## MgP2O6 (C2/c)
DFT (r2SCAN) results
electric field gradient (EFG) V_zz at magnesium nuclei: -0.64 ×10²¹ V/m²
EFG asymmetry parameter η at the Mg site: 0.60
Mg quadrupolar coupling constant C_Q (absolute value): 3.09 MHz
Mg NQR frequency ν_NQR (highest line): 0.873 MHz
electric field gradient (EFG) V_zz at phosphorus nuclei: -7.69 ×10²¹ V/m²
EFG asymmetry parameter η at the P site: 0.29

## Sr2SnO(PO4)2 (#15)
DFT (r2SCAN) results
distance between the nearest phosphorus and oxygen atoms: 1.52 Å
distance between the nearest tin and oxygen atoms: 1.96 Å
distance between the nearest strontium and oxygen atoms: 2.53 Å

## La2IrZn3Ga4 (#115)
DFT (r2SCAN) results
average Bader volume per La atom: 22.4 Å^3
average Bader volume per Ir atom: 24.5 Å^3
average Bader volume per Zn atom: 16.9 Å^3
average Bader volume per Ga atom: 18.3 Å^3

## MoMnGaC (#186)
DFT (r2SCAN) results
electronic density of states at the Fermi level N(E_F): 0.44 per eV per atom

## Ba5In3 (#130)
DFT (r2SCAN) results
average Ba Bader charge: 1.03 e
average In Bader charge: -1.71 e

## Pb2GdAl3O8 (Pn-3m)
DFT (r2SCAN) results
Pb 6s orbital occupancy per atom: 1.8
occupied Pb 6s band centre relative to the VBM: -5.45 eV
Pb 6p orbital occupancy per atom: 0.9
occupied Pb 6p band centre relative to the VBM: -2.30 eV
Gd 5d orbital occupancy per atom: 1.1
occupied Gd 5d band centre relative to the VBM: -2.38 eV

## Pb2ZnCoO6 (#146)
r2SCAN+U results
average volume per atom: 12.2 Å3/atom

## Mg5AgGa6 (#71)
DFT (r2SCAN) results
imaginary part of the interband dielectric function at 3 eV: 12
imaginary part of the interband dielectric function at 5 eV: 2.3

## HfCuZnSn (#47)
DFT (r2SCAN) results
elastic modulus c44: 67.7 GPa
elastic modulus c55: 83.4 GPa
elastic modulus c66: 70.2 GPa

## Ca5ZnGa4 (#123)
DFT (r2SCAN) results
average Ca Bader charge: 1.30 e
average Zn Bader charge: -1.22 e
average Ga Bader charge: -1.32 e

## ScMg2Au4Zn (#166)
DFT (r2SCAN) results
electric field gradient (EFG) V_zz at scandium nuclei: -0.83 ×10²¹ V/m²
EFG asymmetry parameter η at the Sc site: 0.00
Sc quadrupolar coupling constant C_Q (absolute value): 4.44 MHz
Sc NQR frequency ν_NQR (highest line): 0.951 MHz
electric field gradient (EFG) V_zz at magnesium nuclei: 0.48 ×10²¹ V/m²
EFG asymmetry parameter η at the Mg site: 0.00

## Li3Pb2US6 (C2/m)
DFT (r2SCAN) results
electron effective mass along [010]: 9.4 m_e
electron effective mass at 5° from the a axis: 16 m_e

## Ti7In5 (#12)
DFT (r2SCAN) results
product of resistivity and electron mean free path along the least favourable axis: 58.3 ×10⁻¹⁶ Ω m²

## MgCu2P4 (#70)
DFT (r2SCAN) results
elastic modulus c44: 64.9 GPa
elastic modulus c55: 31.8 GPa
elastic modulus c66: 49.2 GPa

## Cs6H3IBr2 (#12)
r2SCAN+rVV10 results
E_hull: 49 meV per atom
energy of cohesion: 2.43 eV/atom
ρ_calc: 3.73 g/cc
formation energy per atom including spin-orbit coupling: -1.086 eV/atom

## EuPS3 (#14)
DFT (r2SCAN) results
CBM effective mass: 1.20 m_e